Computed values

* free-standing Hf<sub>0.5</sub>Zr<sub>0.5</sub>O<sub>2</sub> slab (parent phase: tetragonal P42/nmc, orientation: (101), cation layers: 5), indexed on a 3.6 × 3.6 × 5.2 Å cell, Hf and Zr in alternate planes, with 4 H2O taken up on each face per 45 Å² cell: r2SCAN+rVV10 (remark: not checked against measurements; it may have no barrier to the lower form; sensitive to the arrangement of H; only metastable) cation interlayer distance d_1,2, counted from the higher-vacuum-level face 2.978 angstrom, cation interlayer distance d_2,3, counted from the higher-vacuum-level face 2.958 angstrom, cation interlayer distance d_3,4, counted from the higher-vacuum-level face 2.957 angstrom, cation interlayer distance d_4,5, counted from the higher-vacuum-level face 2.978 angstrom
* freestanding (001)-oriented monoclinic ZrO<sub>2</sub> (P21/c) thin film with a thickness of 6 cation layers, with 2 NH3 taken up on each face per 27 Å² cell: r2SCAN+rVV10 (remark: not checked against measurements) cation layer 1–2 spacing (surface layer = 1, avg. of both sides) 2.629 angstrom, cation layer 2–3 spacing (surface layer = 1, avg. of both sides) 2.612 angstrom, cation layer 3–4 spacing (surface layer = 1, avg. of both sides) 2.615 angstrom
* a free-standing (101) film of 4 cation layers cut from anatase (I41/amd) TiO2, 2×1 cell, with 2 × (O replaced by 2 F) on each face per 39 Å² cell: r2SCAN+rVV10 (remark: not checked against measurements) cation layer 1–2 spacing (surface layer = 1, avg. of both sides) 3.535 angstrom, cation layer 2–3 spacing (surface layer = 1, avg. of both sides) 3.524 angstrom
* a free-standing (111) film of 5 cation layers cut from cubic (Fm-3m) HfO2, with 2 H2O taken up on each face per 44 Å² cell: r2SCAN+rVV10 (remark: not checked against measurements; the film left that phase as it relaxed, and what it became depends on the search) cation layer 1–2 spacing (surface layer = 1, avg. of both sides) 3.125 angstrom, cation layer 2–3 spacing (surface layer = 1, avg. of both sides) 3.058 angstrom
* unsupported ultrathin film of alpha-phase Al<sub>2</sub>O<sub>3</sub> (corundum, R-3c) consisting of 12 cation layers parallel to (10-10), indexed on a 4.8 × 4.8 × 13.0 Å cell, in-plane lattice relaxed, with areas as cut, bare: r2SCAN+rVV10 (remark: not checked against measurements) cation layer 1–2 spacing (surface layer = 1, avg. of both sides) 1.387 angstrom, cation layer 2–3 spacing (surface layer = 1, avg. of both sides) 1.474 angstrom, cation layer 3–4 spacing (surface layer = 1, avg. of both sides) 1.337 angstrom, cation layer 4–5 spacing (surface layer = 1, avg. of both sides) 1.410 angstrom, cation layer 5–6 spacing (surface layer = 1, avg. of both sides) 1.365 angstrom, cation layer 6–7 spacing (surface layer = 1, avg. of both sides) 1.390 angstrom
* freestanding (0001)-oriented film of wurtzite AlN (P63mc, 3 cation layers thick), 2×2 cell, with 3 × (OH⁻ added on the positive face and H⁺ added on the negative face) per 33 Å² cell: r2SCAN+rVV10 (remark: not checked against measurements) cation-plane spacing d(1–2), numbered inwards from the face at the positive end of the polarisation 2.700 angstrom, cation-plane spacing d(2–3), numbered inwards from the face at the positive end of the polarisation 2.491 angstrom
* substrate-free film of 8 cation planes cut parallel to (100) from a halite-type GaN crystal (Fm-3m), bare: r2SCAN+rVV10 (remark: not checked against measurements) cation layer 1–2 spacing (surface layer = 1, avg. of both sides) 2.053 angstrom, cation layer 2–3 spacing (surface layer = 1, avg. of both sides) 2.117 angstrom, cation layer 3–4 spacing (surface layer = 1, avg. of both sides) 2.104 angstrom, cation layer 4–5 spacing (surface layer = 1, avg. of both sides) 2.107 angstrom